Computed values

| Crystal | Case | Method | Theoretical electronic band gap [eV] |
|---|---|---|---|
| ZrS (zirconium monosulfide) | (10-10) surface slab, around 12 Å in thickness | HSE06 | 0.00 |